First-principles data

Ag1 La1 Si1 (space group I4$_1$md)
functional: MACE-MPA-0 (machine-learned potential)
bulk modulus B: 62 GPa